At the DFT-HSE06 level, Ba4CoCuO6 [C2/m, #12] (remark: doubtful: the cell and its end members may not have kept one structure) shows an energy of mixing from Ba2CuO3 and Ba2CoO3 in the Immm structure of -59.30 meV/atom.